Compound	Symmetry	Method	Lowest optical phonon at the zone centre (negative if imaginary) [cm⁻¹]
LiAuMoO4	I-4	SevenNet-0 (machine-learned potential)	-79.99